## breaking of the Si-Ge bond in a cluster model of SiGe, Si(SiH3)2(OH)-GeH3, on reaction with F⁻ in the aqueous phase, associative pathway, 3 additional explicit waters, etchant concentration 1 mol/L
PBE0-D3(BJ)/SMD//B3LYP-D4 results
remark: this method missed its lab check
Gibbs free energy of association of the separated reactants into the reactant complex at 25 °C: 14.1 kJ mol⁻¹
activation free energy from the separated reactants to the first transition state (Si–F bond formation) at 25 °C: 53.6 kJ mol⁻¹
Gibbs free energy at 25 °C of adduct intermediate Int1 referenced to the infinitely separated reactants: 31.5 kJ mol⁻¹
Gibbs free energy of the second intermediate (bond cleaved, new group on the central atom) relative to the separated reactants at 25 °C: 31.8 kJ mol⁻¹
Gibbs free energy change at 25 °C from the isolated reactants to the third transition state (transfer of hydrogen): 49.2 kJ mol⁻¹
ΔG(separated reactants → product complex) at 25 °C: -25.2 kJ mol⁻¹